| Crystal | Space group | Theory | Result |
|---|---|---|---|
| CoCu3Y4 | P4/mmm | r2SCAN meta-GGA | elastic constant C11 125 GPa; elastic constant C12 45.8 GPa; elastic constant C13 48.3 GPa; elastic constant C33 126 GPa; elastic constant C44 37.3 GPa; elastic constant C66 37.7 GPa |
| CuScSrTe3 | P21/m | r²SCAN+rVV10 | elastic constant C44 23.8 GPa; elastic constant C55 20.5 GPa; elastic constant C66 37.9 GPa; elastic constant C15 -2.9 GPa; elastic constant C25 -2.1 GPa; elastic constant C35 4.3 GPa |
| BaF7GaMn | C2/c | r²SCAN+U | elastic constant C11 96.6 GPa; elastic constant C12 59.2 GPa; elastic constant C13 44.0 GPa; elastic constant C22 118 GPa; elastic constant C23 46.8 GPa; elastic constant C33 131 GPa |
| La3Pd4Sn7 | C2/m | r2SCAN meta-GGA | elastic constant C44 34.9 GPa; elastic constant C55 23.0 GPa; elastic constant C66 31.8 GPa; elastic constant C15 -9.2 GPa; elastic constant C25 1.7 GPa; elastic constant C35 0.2 GPa |
| C12H10N2PtS2 | C2/c | r²SCAN+rVV10 | elastic constant C44 2.5 GPa; elastic constant C55 2.6 GPa; elastic constant C66 9.9 GPa; elastic constant C15 2.6 GPa; elastic constant C25 2.3 GPa; elastic constant C35 -1.7 GPa |
| CrS4Ta | P2/m | r²SCAN+rVV10 | elastic constant C46 -0.5 GPa |
| BaCeO3 | Imma | r2SCAN meta-GGA | elastic constant C11 183 GPa; elastic constant C12 68.1 GPa; elastic constant C13 89.8 GPa; elastic constant C22 189 GPa; elastic constant C23 88.1 GPa; elastic constant C33 222 GPa |
| CrGaRuTi | F-43m | r2SCAN meta-GGA | elastic constant C11 281 GPa; elastic constant C12 131 GPa; elastic constant C44 125 GPa |